{"compound": "amorphous SiO₂ at a free-OH density of 1.4 nm⁻²", "system": "ligand transfer O* + SF4 → O-SF3* + F*, which hands F to a top Si atom (originally bonded to 4 O), 1.45 nm² surface cell", "method": "RPBE//r2SCAN+rVV10", "remark": "not checked against measurements; one patch of a glass that a learned potential made; the site is in a strained three-membered ring; the surface is metastable, as it has a lower form", "activation energy from the adsorbed state [eV]": 1.18, "apparent activation barrier relative to the separated reactants [eV]": 1.35, "overall energy barrier (largest energy rise from any state to any later state) [eV]": 1.35}
{"compound": "pristine Si₀.₅Ge₀.₅(100) with tilted dimers in a p(2×2) arrangement", "system": "reaction Ge2H6 → GeH2(GeH3)* + H*, 1.22 nm² supercell", "method": "rev-vdW-DF2//r2SCAN+rVV10", "remark": "r2SCAN+rVV10 missed its lab check on barriers; a lower path may exist; one random arrangement of the alloy", "activation barrier from the adsorbed state [eV]": 0.27, "ΔETS (vs. separated reactants) [eV]": -0.32}